[LDA against the same mixture relaxed again] lacunar spinel GaNb4Se8, compare: mixture: energy above the competing phase assemblage in the local-density approximation = 18 meV per atom
[r²SCAN] hexagonal Li2O2 in P63/mmc: calculated density = 2.39 g cm⁻³, formation energy ΔEcp relative to the most competing phases = -34 meV per atom, cohesive energy = 3.74 eV per atom [experiment: density = 2.36 g/cm³ (hexagonal)]
[r2SCAN+D4] Ac4Ir2I in R-3m, #166: computed band-gap energy = 0.00 eV
[r2SCAN+rVV10] CsCd in P-1, #2: formation energy from the elements = -0.03 eV per atom
[phonons at Γ and the response to a field (r2SCAN)] Mg2GaSbO6 in R3: relative permittivity εr (static, AMSET input) = 11.4, effective polar optical phonon energy = 77 meV
[r²SCAN] CaCu5-type LaCu5: calculated density = 8.14 g cm⁻³, formation energy ΔEcp relative to the most competing phases = -12 meV per atom, cohesive energy = 4.04 eV per atom, electronic density of states at the Fermi level N(EF) = 0.63 per eV per atom
[HSE] K2HgSnTe4 in I-42m, #121: computed minimum direct band gap = 1.46 eV
[r2SCAN+rVV10] Y2SiTe in I4_1/amd, #141: formation energy from the elements = -1.26 eV per atom
[Meep, on r2SCAN] Zr2CuGe4 in Cmcm, #63: extinction ratio of the wire grid at 365 nm = 36.3 dB, WGP transmission T (λ = 365 nm) = 65 %
[r2SCANh, of the electrons alone, at long wavelengths] SrTi6O13 in P-1: birefringence magnitude = 0.088, index of refraction (n) = 2.280
[r²SCAN] Ca2Si2Sb3P(001) in C2, #5 (remark: may be polar): specific surface energy = 0.56 J/m²
[r2SCAN, with independent particles] Ho6Tl2C in Fm-3m, #225: Im(ñ) of the film at 193 nm = 1.75, refractive index n of the film at 193 nm = 0.78